At the DFT (PBEsol) level, a 5-atom Cu cluster on bare α-MoO3(010) (lowest form found, unreacted with the surface) (remark: the same calculation in r2SCAN+rVV10 missed its lab check; an atom lies within the surface; includes a change of depth between the clusters) shows a fragmentation energy, N → 3 + 2 atoms, both fragments adsorbed of -0.07 eV.
According to r2SCAN+rVV10, Nb5 cluster adsorbed on clean TiC(100) (most stable configuration found, no reaction with the surface) (remark: this method missed its lab check; rests on an intact structure that is metastable against reacting with the surface) has a fragmentation energy, N → 3 + 2 atoms, both fragments adsorbed of 1.91 eV.